First-principles data

1. monoclinic Hf₃FeCo₂Pt₆ (C2/m): optB88-vdW net moment 0.3 μB/atom
2. tetragonal NbVF₆ (I4/mmm), +4.5% (001) biaxial strain, out-of-plane dimension fixed: HSE net moment 0.0 μB/atom
3. tetragonal CrAsSiO (P4/nmm): GGA-PBEsol net moment 0.0 μB/atom
4. orthorhombic Sr₂MoH₂ (Fmmm): r²SCAN net moment 0.9 μB/atom
5. tetragonal Fe₂Al (I4/mcm): r2SCAN+rVV10 net moment 1.6 μB/atom
6. CaV2O4 (Fd-3m): GGA-PBEsol net moment 0.6 μB/atom
7. orthorhombic TaRuFeZn (Imm2): HISS net moment 0.3 μB/atom
8. tetragonal Ba₂EuCaMg₂ (I4/mmm): HSE (remark: not the ground state) net moment 1.3 μB/atom
9. monoclinic FeC₂N₂S₂ (C2/m): BEEF-vdW (remark: not the ground state) net moment 0.6 μB/atom
10. trigonal BaIrSnO₆ (P312): HSE (remark: not the ground state) net moment 0.3 μB/atom
11. GdIr2Si2 (I4/mmm), -1% biaxial strain in the (001) plane: r²SCAN net moment 0.0 μB/atom
12. VO3 (P6322): SCAN (remark: doubtful: the run may have ended in a false, metastable or unconverged electronic or spin state) net moment 0.0 μB/atom
13. tetragonal FeCd₂Ag (P4/mmm), ε_biax = +1% in the (001) plane: DFT-LDA net moment 0.6 μB/atom
14. monoclinic Cu₂CoSiSe₂Te₂ (C2): HSE (remark: not the ground state) net moment 0.4 μB/atom
15. tetragonal Pd₆FeCoAg₄ (I4/mmm): WC (remark: not the ground state) net moment 0.5 μB/atom
16. tetragonal Mn₃Pt₂ (P4/mmm), -2% uniaxial strain parallel to [100]: GGA-PBEsol (remark: not the ground state; doubtful) net moment 1.7 μB/atom